We ran r2SCAN+rVV10 on CuNiSc₂ in Fm-3m and found that its bulk modulus is 109 GPa.